Calculations on monoclinic Al₁₂P₉Sb₂As (Cm) with WC yield a calculated maximum gap around the Fermi energy of 0.455 eV and a calculated energy gap between occupied and unoccupied states of 0.455 eV.
With DFT-LDA, we obtain for the (100) surface of YVAl6 (I4mm) (4.0 Å film) a density of states within about 0.2 eV of the Fermi energy of 0.903 states/eV per atom.
Calculations on the trigonal PbAl₂CaSi (112̄0) surface (P3m1) (4.3 Å film) with PET-OMAD-S (machine-learned potential) yield an E_surf of 0.68 J m-2.
With HSE06@PBE, we obtain for a 2D sheet of trigonal Ga₂TeSe (P3̄m1) (1 layer) (remark: doubtful) an E_vac − E_CBM of 3.88 eV.
With PBE+D3, we obtain for substitutional nitrogen on the carbon site (next to 3 Si) in trigonal GeSiC₂ (P3m1) (1 in 18) (remark: doubtful: it includes the strain energy of another functional's geometry) a substitution energy of 0.14 eV.
With GGA-PBEsol, we obtain for the (010) surface of Mg4ZnO5 (Immm) (8.4 Å film) an E_surf of 0.96 J m-2.
Calculations on the ferroelectric NbLiO₃ (112̄0) surface (R3c) (10.3 Å film) with HSE06@PBE yield a calculated minimum direct band gap of 5.058 eV. When bulk NbLiO3 (R3c) is measured, the smallest direct gap is 3.9 eV (single crystal, 298 K, direct transition).
Calculations on the monoclinic Pb₂STe (010) surface (C2/m) (11.0 Å film) with HSE06@PBE (remark: doubtful: the step to a band edge, which was taken from another method's bands, may not hold here) yield a VBM depth below vacuum of 4.70 eV.
With GGA-PBEsol, we obtain for Mg substituting for In in In2SbAs (P-4m2) (1 in 16) a substitution energy of -0.12 eV.
Calculations on cubic SnSi₃Ge₄ (P4̄3m) with GGA-PBEsol yield a mixing enthalpy with respect to F4̄3m SiGe and F4̄3m SnGe of 39.48 meV atom⁻¹.
Calculations on the (110) surface of WMo3 (Cmme) (6.5 Å film) with GGA-PBE yield an E_surf of 3.19 J m-2.
With vdW-DF-C09, we obtain for the rhombohedral GeSb₂Se₄ (112̄0) surface (R3̄m) (5.8 Å film) (remark: doubtful) a density of states within about 0.2 eV of the Fermi energy of 0.467 states/eV per atom.
With r²SCAN, we obtain for substitutional bromine on the selenium site in rhombohedral Cd₂SSe (R3̄m) (25% Br) (remark: doubtful) a density of states within about 0.4 eV of the Fermi energy of 0.093 states/eV per atom.
With GGA-PBE, we obtain for the scheelite ZrGeO₄ (001) surface (10.5 Å film) (remark: doubtful: it includes the strain energy of another functional's geometry) an E_surf of 0.80 J m-2.
With HSE06@PBE, we obtain for the (010) surface of AgTlTe (Pnma) (9.7 Å film) a calculated minimum direct band gap of 1.566 eV.
With PBE+D3(BJ), we obtain for a neutral hydrogen interstitial in trigonal Se (P3₂21) (27-atom cell) a calculated energy gap between occupied and unoccupied states of 0.000 eV.